Computed values

We ran transition-state theory on r2SCAN+rVV10 (no better than guessing on published processes) on the initial uptake of MoCl5 after the inhibitor (dimethylamino)trimethylsilane (100 Pa; a layer with a one-molecule gap in each cell wherever it stays) on Ru(0001), with a full layer of H in fcc hollows versus amorphous SiO2 with 4.1 OH per nm² (precursor pressure at the surface 10 Pa) (remark: this method missed its lab check on sticking probabilities; first steps on ideal surfaces, not a film's selectivity; one patch of a glass that a learned potential made; the limits are for a further step that takes 1 s or no time; the slab has a lower form; this approach missed its lab check on selectivity) and found that its lower limit of log10 of the uptake rate on H-covered Ru over that on SiO2 (250 °C) is -0.6 and its upper limit of log10 of the uptake rate on H-covered Ru over that on SiO2 (250 °C) is 4.1.